Calculated properties

At the PET-MAD-S 1.6+D3(BJ) (machine-learned potential) level, Ne (space group Im-3m, no. 229) shows a mean atomic volume of 17 Å³ per atom. At the rVV10 level, VTeS (space group P2/m) (no spin) shows a mean atomic volume of 22 Å³ per atom. At the HSEsol+SOC level, Ca2PdAu3In2 (space group P3m1, no. 156) shows a mean atomic volume of 21 Å³ per atom. At the rSCAN level, AuSi4 (space group Ccce, no. 68) shows a mean atomic volume of 16 Å³ per atom.